Calculations on the Zr$_6$PdIn (100) surface in No. 139 (6.6-Å-thick slab) with r²SCAN yield a work function of 3.8 eV.
Calculations on the Fe$_3$CoNi (11$\bar{2}$0) surface in No. 160 (6.1-Å-thick slab) with r²SCAN (remark: not the ground state) yield a work function of 4.0 eV.
With GGA-PBEsol, we obtain for the (10-10) surface of TaRu5 in P-62m (16.4 Å film) a work function of 4.6 eV.
Calculations on the MgY$_2$Ga$_2$ (100) surface in No. 127 (7.3-Å-thick slab) with GGA-PBEsol yield a work function of 3.3 eV.
With HSE, we obtain for the LaYAl$_2$ (110) surface in No. 123 (5.2-Å-thick slab) a work function of 2.9 eV.
With GGA-PBEsol, we obtain for the (101) surface of Ru2Al3 in I4/mmm (6.0 Å film) a work function of 4.1 eV.
With HSE12, we obtain for the TaGe (001) surface in No. 198 (7.6-Å-thick slab) a work function of 4.2 eV.
With HSE, we obtain for the Sc$_2$Ni$_2$Si (100) surface in No. 71 (3.9-Å-thick slab) a work function of 3.7 eV.
Calculations on the NiAu$_3$ (110) surface in No. 123 (8.2-Å-thick slab) with HSE yield a work function of 5.1 eV.
With r²SCAN, we obtain for the (11-20) surface of CaY3 in P-6m2 (5.4 Å film) a work function of 2.9 eV.
Calculations on the sodium iron trifluoride (001) surface in No. 62 (8.1-Å-thick slab) with GGA-PBEsol yield a work function of 3.5 eV.
Calculations on the Ag$_2$AlTe$_3$ (010) surface in No. 9 (19.9-Å-thick slab) with v2-sregTM yield a work function of 5.5 eV.
With DFT-LDA, we obtain for the NbV$_4$W$_5$ (110) surface in No. 123 (4.4-Å-thick slab) a work function of 4.5 eV.
Calculations on the Nb$_2$Ir$_2$In (100) surface in No. 127 (11.5-Å-thick slab) with DFT-LDA yield a work function of 4.5 eV.
With HSE, we obtain for the HfZrAg (100) surface in No. 129 (6.2-Å-thick slab) a work function of 3.4 eV.
Calculations on a (10-10) film of ZrNiAuAl (about 11 Å thick, with Zn for the outermost Au) with GGA-PBEsol yield a work function of 3.7 eV.
With HSE, we obtain for a (001) film of Sr$_3$Rh$_4$Zn$_2$ (thickness ≈ 8 Å, indices referred to the ordered cell) a work function of 2.7 eV.
Calculations on the D022 niobium trialuminide (100) surface in No. 139 (7.6-Å-thick slab) with GGA-PBEsol yield a work function of 4.4 eV.
With BEEF-vdW, we obtain for the Zr$_2$ZnAl (010) surface in No. 38 (8.4-Å-thick slab) a work function of 3.5 eV.
Calculations on the HfTaW$_2$Si$_2$ (110) surface in No. 42 (8.7-Å-thick slab) with AM05 yield a work function of 3.8 eV.
With HISS, we obtain for the SrCaNiZn (11$\bar{2}$0) surface in No. 160 (4.2-Å-thick slab) a work function of 2.6 eV.
Calculations on the La$_4$YSn$_3$ (100) surface in No. 140 (12.4-Å-thick slab) with r²SCAN yield a work function of 3.1 eV.
With vdW-DF, we obtain for a (110) film of MoIr (~10 Å thick ({100} of the parent cubic lattice)) a work function of 4.3 eV.
With GGA-PBEsol, we obtain for the MgLaYAg (110) surface in No. 99 (7.9-Å-thick slab) a work function of 3.3 eV.
With HSE, we obtain for the Sc$_4$AuGa$_3$ (110) surface in No. 123 (4.7-Å-thick slab) a work function of 3.9 eV.
Calculations on the Y$_6$CuSe$_3$S$_2$ (010) surface in No. 12 (17.8-Å-thick slab) with DFT-LDA yield a work function of 3.1 eV.
Calculations on the Pt$_5$Ag$_4$ (100) surface in No. 139 (8.5-Å-thick slab) with r²SCAN yield a work function of 4.7 eV.
Calculations on the CaAu$_2$Zn$_5$ (100) surface in No. 71 (9.5-Å-thick slab) with r²SCAN yield a work function of 3.8 eV.
Calculations on a (100) film of Mg$_4$PdAl (≈10-Å-thick layer) with rev-vdW-DF2 yield a work function of 3.7 eV.
With optPBE-vdW, we obtain for the Pt$_6$Zn$_8$Al (10$\bar{1}$1) surface in No. 148 (11.7-Å-thick slab) a work function of 4.7 eV.
Calculations on the TaAl (001) surface in No. 141 (10.7-Å-thick slab) with GGA-PBEsol yield a work function of 4.2 eV.
With optB88-vdW, we obtain for the BaMg$_2$Ag$_2$Ga$_2$ (10$\bar{1}$1) surface in No. 166 (7.8-Å-thick slab) a work function of 4.0 eV.